DFT results

crystal, space group, system, theory, remark, result
Ba(SCN)Cl, P21/m, -, DFT-r2SCAN, -, maximum polar-mode LO frequency ω_LO 2147 cm⁻¹
Sr₄SbNTe, Cmcm, holes, r²SCAN + SOC, "The undoped crystal's own electrons and holes change the coefficient by 10 μV/K or more up to 10¹⁹ per cm³ at 900 K, and the second set's often at heavier doping and lower temperature too. Those values hang on the gap, and on giving electrons and holes the same relaxation time. r2SCAN usually makes a gap too narrow. HSE06 gives these bands a gap of 1.09 eV", thermopower at 300 K for a doping level of 1e+18 cm⁻³ 459 μV K⁻¹; thermopower at 300 K for a doping level of 1e+19 cm⁻³ 272 μV K⁻¹; thermopower at 300 K for a doping level of 1e+20 cm⁻³ 123 μV K⁻¹; thermopower at 300 K for a doping level of 1e+21 cm⁻³ 36 μV K⁻¹